We ran r2SCAN+rVV10 on the reaction O-H* + AlMe2(OiPr) → O-AlMe(OiPr)* + CH4 (first ligand exchange) on hydroxylated anatase-phase TiO₂ (001), terminal OH site density 4.7 per nm² (1.28 nm² cell) and found that its Al-O bond length of the newly formed bond in the product is 1.84 Å.
We ran r2SCAN on HSE06 geometries on C on Al's site next to Zn on Al's site in alpha-Al2O3 (R-3c) (charge +2, spin 1, about C1 symmetry, nucleus: O with 3 Al at 1.86 to 2.06 Å, 2.73 Å from the atom with the most spin) (remark: in a test radical the isotropic part was over 25% off the all-electron value) and found that its isotropic ¹⁷O HFCC is -43.1 MHz and its axial component of the ¹⁷O hyperfine tensor, (A∥ − A_iso)/2 is -53.1 MHz.
When aqueous [Co(C7H6N2)(OH)(H2O)3]⁺ (trigonal bipyramidal, quartet, ligand bound by 1 ring N, protonated at ring N; ligand, in any protonation state: benzimidazole) is calculated with B3LYP-D4/C-PCM with no outer waters, the harmonic frequency of the highest-energy normal mode is 3835 cm-1.
When interstitial Ru in 4H-SiC (P63mc) (4H polytype, charge +1, spin 1/2, about Cs symmetry, nucleus: C with 4 Si at 1.84 to 2.02 Å and 1 Ru at 2.21 Å, 2.21 Å from the atom with the most spin) is calculated with r2SCAN on HSE06 geometries, the Voronoi spin population of the atom is 0.031 electrons.